Simulation summary

formula & space group & case & functional & remark & result \\
\hline
Ti(0001) with 0.8 F per nm² on its terrace & - & etch step *TiF2 + *F → TiF3(g) (the Ti is an adatom, and takes F from the terrace), 1.19 nm² cell & r2SCAN+rVV10 & not checked against measurements; r2SCAN+rVV10's magnetism here may be an artefact; the open-shell product is less sure & overall barrier including desorption (largest rise from any state to a later one) 4.21 eV \\
gaseous Mg(OAc)⁻ & - & anion of: (acetato)magnesium & ωB97M-V//ωB97X-D3(BJ) & - & 2S+1 (ground state) 1 \\
zircon-type HfSiO4 & - & Si-site Ga (GaSi), μi = μi(pure element) for every species & HSE06 & not checked against measurements & midgap formation energy 3.73 eV; most stable charge state with the Fermi level at midgap -1 e; formation energy at the VBM for charge state -1 7.33 eV \\
dissociation of adsorbed Al(CH3)Cl into Al(CH3)* and Cl* on Al-terminated RuAl(100) & - & - & optB88-vdW//rev-vdW-DF2 & the same calculation in rev-vdW-DF2 missed its lab check & activation energy from the adsorbed reactant 0.55 eV \\
amorphous InGaZnO4 (cooled at 3 K/ps) & - & O atom (of a hydroxyl; neighbours Ga at 1.95 Å (which has 5 O), In at 2.14 Å (6 O); H at 0.982 Å; 0.98 Å from the defect) at interstitial H (charge +1; as a hydroxyl; nearest metals Ga at 2.3 Å, Ga at 2.7 Å, In at 2.8 Å, Zn at 2.9 Å and In at 3.0 Å), 1 eV broadening, energy scale calibrated to ZnO's measured peak & LAK with a full core hole on r2SCAN geometries & not checked against measurements; a learned potential made the glass; includes a lasting rearrangement of the glass & O K-edge XAS peak cross-section (1st of 2 peaks) 0.83 Mb; O K-edge XAS intensity at the top of peak 2 of 2 (as a cross section) 1.37 Mb \\
amorphous gallium-zinc oxide (1:1 Ga:Zn) & - & 10 O atoms (those within 4 Å of the defect) at an O vacancy (charge +2; the missing O was bonded to 2 Ga and 1 Zn; nearest metals Zn at 2.7 Å, Ga at 2.7 Å, Ga at 3.1 Å, Zn at 3.7 Å and Ga at 3.8 Å) & r²SCAN & not checked against measurements; a learned potential made the glass; without the cell's charged background, about 0.2 eV higher per unit of positive charge & average initial-state O 1s core-level binding energy shift relative to the same atoms in the defect-free structure 0.09 eV \\
clean monoclinic HfO2(001) slab & - & N atom (bonded to 2 C, and to Hf of the surface) of intact adsorbed pyridine, coverage 0.95 × 10¹⁴ cm⁻² & r2SCAN ΔSCF on r2SCAN+rVV10 geometries & its lab check passed, but had no case like this; the surface is metastable, as it has a lower form; a bond of the surface opens & N 1s binding energy (referenced to the vacuum level of the adsorbate-free surface, calibrated to one measured line) 405.78 eV \\
bare Cu(111) surface & - & Hf(NO3)4 adsorbed on a full inhibitor layer of acetic acid (bound by AcOH → C2H3O2* + ½ H2; 6.7 per nm²), less one molecule per cell,, A = 1.48 nm², P = 10 Pa & transition-state theory on rev-vdW-DF2//r2SCAN+rVV10 & not checked against measurements; with estimated vibrations & log10 of the equilibrium fractional coverage of the molecular (non-dissociated) precursor state at 250 °C, ignoring its reactions -8.7 \\
gaseous RhMe & - & name: methylrhodium & B2GP-PLYP-D3(BJ)//ωB97X-D3(BJ) & not checked against measurements; spin-contaminated & VDE of the anion 0.65 eV \\
gas-phase dissociation Ir(NH3)⁻ (in loosely held pieces) → Ir⁻ + NH3 & - & - & ωB97M-V//ωB97X-D3(BJ) & not checked against measurements & ΔE_diss(0 K) 0.29 eV \\
gas-phase negative ion formation via e⁻ + SeO(OH) → Se(OH)⁻ + O & - & - & B2GP-PLYP-D3(BJ)//ωB97X-D3(BJ) & not checked against measurements & thermodynamic threshold energy at 0 K 2.37 eV \\
amorphous Si3N4 (NH2: 4.3 nm⁻², NH: 4.3 nm⁻²) & - & surface Si atom (bonded to 4 N; 3.6 Å below the adsorbate-free surface's top heavy atom) beside reacted MeSO3H (split into CH3O3S (on Si) and H (on N)), coverage 0.86 × 10¹⁴ cm⁻² & r2SCAN ΔSCF on r2SCAN+rVV10 geometries & its lab check passed, but had no case like this; one small patch, and a learned potential made the glass; the surface is metastable, as it has a lower form; other products may be lower & Si 2p3/2 binding energy (referenced to the vacuum level of the adsorbate-free surface, calibrated to one measured line) 105.41 eV; binding energy offset of the silicon 2p3/2 photoemission peak from the substrate's own peak 0.17 eV; Si 2p3/2 core-level shift excluding final-state screening, relative to the same line of the substrate 0.20 eV; final-state (screening) contribution to the Si 2p3/2 binding energy shift from the substrate line -0.03 eV \\
adsorbate-free rutile-type SnO2(110) & - & etch step HF(g) → F (on 1 Sn) + H (on 1 O) (HF splitting its H-F bond, starting over Sn and O), in-plane supercell area: 1.29 nm2 & r2SCAN+rVV10 & not checked against measurements; sensitive to the slab's thickness & energy of reaction, separated reactants to product -2.30 eV \\
amorphous In-Ga-Zn-O (In:Ga:Zn = 3:1:2) & - & O atom (bonded to 3 In at 2.02 to 2.14 Å), no defects, quench #4 & r2SCAN with semicore states & such values missed their lab check; a learned potential made the glass & C_Q (e²qQ/h) of ¹⁷O 5.78 MHz \\
L10 PdZn & P4/mmm, tetragonal & (111) single crystal, transport along [1-10], fully diffuse surface scattering (p = 0) & r2SCAN + a Boltzmann size-effect model & not checked against measurements; its bulk resistivity comes from a calculation that missed its lab check & 295 K resistivity of a square nanowire, 5 nm × 5 nm cross-section 39.0 μΩ-cm; 295 K resistivity of a square nanowire, 10 nm × 10 nm cross-section 21.8 μΩ-cm; 295 K resistivity of a square nanowire, 20 nm × 20 nm cross-section 13.1 μΩ-cm \\
aqueous cleavage of the Si-O bond of Si(OH)3-OH by HF2⁻ with NH4⁺ & - & reactants plus 3 explicit H2O, preformed etchant complex conc. 1 M, associative mechanism & r2SCAN-D4/SMD//B3LYP-D4 & this method missed its lab check; the change with temperature is unreliable & log10 k (Eyring, per bond, k in s⁻¹, 80 °C, 1 M preassociated etchant) 5.2 \\
clean strained Ge(001)-(2×1), ε∥ = +1.5% & - & reaction SiH2Cl2(g) → SiH2Cl* + Cl* (dissociative adsorption; the two halves go to facing atoms of two dimer rows) at whichever two nearby dimer atoms give the lowest path (bare Ge and bare Ge), 2.64 nm² simulation cell & transition-state theory on rev-vdW-DF2//r2SCAN+rVV10 & r2SCAN+rVV10 missed its lab check on barriers & log10 of the reaction rate per free site in s⁻¹ from the gas at 1 Torr and 300 °C 3.9; log10 of the reaction rate per free site in s⁻¹ from the gas at 1 Torr and 400 °C 3.5; log10 of the reaction rate per free site in s⁻¹ from the gas at 1 Torr and 500 °C 3.2 \\
interstitial N in the subsurface of Si-terminated TaSi2(10-12) & - & 1.0 × 10¹⁴ N atoms/cm², most stable position in the 2.15–4.3 Å depth range & RPBE on rescaled rev-vdW-DF2 geometries & the same calculation in rev-vdW-DF2 missed its lab check on pure metals & absorption energy of N relative to NH3(g) − 3/2 H2(g) (negative = exothermic) 2.63 eV; energy difference ΔE with respect to N at the surface adsorption site 2.73 eV \\
zinc blende AlN doped with 25% In on the cation sites & - & no applied stress, one SQS realization with cell contents Al36In12N48 & HSE06 on r2SCAN+rVV10 geometries & not checked against measurements & valence band edge relative to the wurtzite VBM, with levels aligned at the anions -0.08 eV; LUMO level relative to the wurtzite phase's LUMO, aligned at the anions -0.20 eV \\
solid-to-gas transition of W4Cl16S4 & - & molecular solid, space group: P21/c, formula units per primitive cell: 2 & r2SCAN-D4//rev-vdW-DF2 & the same calculation in rev-vdW-DF2 missed its lab check on differences between like compounds & ΔE_sub (static, no vibrations) 220.4 kJ mol⁻¹; ΔH_sub(298 K) 215.0 kJ mol⁻¹; van der Waals (D4) contribution to the static-lattice sublimation energy 147.2 kJ mol⁻¹ \\
hybrid organosilica glass (SiCOH) with CH2 substituted for one in four bridging oxygens (simulation cell Si32C16O48H32) & - & one H2 molecule, most stable site in a single supercell, center 2.84 Å from the nearest unperturbed host atom, shortest guest–host distance d(H–H) = 2.79 Å, static & r2SCAN+rVV10 & the glass is a bond-switching model & highest harmonic frequency of the guest (host atoms fixed) 4360 cm⁻¹; ω_harm of the guest (2nd highest mode, fixed host) 240 cm⁻¹; 3rd highest harmonic vibrational wavenumber of the guest in the rigid glass 220 cm⁻¹; 4th highest harmonic frequency of the guest (host atoms fixed) 130 cm⁻¹; 5th highest harmonic frequency of the guest (host atoms fixed) 120 cm⁻¹ \\
(33-62) twin boundary of TaN in its WC-type structure & - & - & r²SCAN & - & r_max of interstitial sites (site centre to nearest nucleus) 2.14 Å \\
gaseous SiMe3(tBu) & - & name: (tert-butyl)trimethylsilane & ωB97M-V without VV10//ωB97X-D3(BJ) & not checked against measurements & mean static electronic polarizability volume α′ 16.9 Å^3 \\
bare Cu(111) versus amorphous SiO2 with 4.1 Si-CH3 per nm² & - & initial uptake of HfCl4 with no inhibitor, p_precursor = 10 Pa & transition-state theory on r2SCAN+rVV10 (no better than guessing on published processes) & this method missed its lab check on sticking probabilities; first steps on ideal surfaces, not a film's selectivity; one patch of a glass that a learned potential made; the limits are for a further step that takes 1 s or no time; the slab may have a lower form; this approach missed its lab check on selectivity & lower limit of log10 of the uptake rate on Cu(111) over that on methylated SiO2 (150 °C) 14.1; lower limit of log10 of the uptake rate on Cu(111) over that on methylated SiO2 (250 °C) 9.0; lower limit of log10 of the uptake rate on Cu(111) over that on methylated SiO2 (350 °C) 5.6; upper limit of log10 of the uptake rate on Cu(111) over that on methylated SiO2 (150 °C) 17.1; upper limit of log10 of the uptake rate on Cu(111) over that on methylated SiO2 (250 °C) 14.5; upper limit of log10 of the uptake rate on Cu(111) over that on methylated SiO2 (350 °C) 12.8 \\